Simulation summary

Cu2In2SiGeSe8 (space group C2, No. 5) by OFR2 (remark: doubtful: it includes the strain energy of another functional's geometry) -> ΔE_mix vs. I-4 CuInSiSe4 and I-4 CuInGeSe4 1.404 meV/atom